DFT results

| Crystal | Space group | Case | Functional | Result |
|---|---|---|---|---|
| monoclinic Ba2LaRuO6 | C2/m, No. 12 | at a temperature of 300 K | r2SCAN | single-grain lattice thermal conductivity κ_l (a axis, 100 nm grain) 1.6 W/m·K; b-axis lattice thermal conductivity of a single 100 nm grain 1.5 W/m·K; lattice thermal conductivity along the c axis within a single 100 nm grain 1.6 W/m·K |
| triclinic SrWF6 | P-1, No. 2 | - | r2SCAN+U | calculated minimum direct energy gap 2.57 eV; calculated band gap with SOC 2.52 eV |